Calculated properties

r2SCAN meta-GGA gives Y$_{5}$Fe$_{2}$Au (space group I4/mcm) a theoretical band gap in the presence of spin-orbit coupling of 0.00 eV.
r²SCAN+rVV10 predicts that Cs$_{4}$NpCl$_{7}$ (space group C2/m) has a modulus of the Np atomic spin moment with SO coupling of 3.52 Bohr magnetons.
r2SCAN meta-GGA gives Ba$_{2}$C (space group P4/mmm) a d$_{NN}$(C–C) of 1.27 Å, a minimum barium–carbon bond distance d$_{min}$ of 2.82 Å and a d$_{NN}$(Ba–Ba) of 4.31 Å.
r²SCAN+rVV10 predicts that Hg2CdF8 (space group P-1) has a formation energy relative to the convex hull of 55 meV atom⁻¹, an E$_{coh}$ per atom of 2.49 eV atom⁻¹, a ρ of 6.97 g/cm^3 and an energy of formation including the spin-orbit interaction of -1.598 eV atom⁻¹.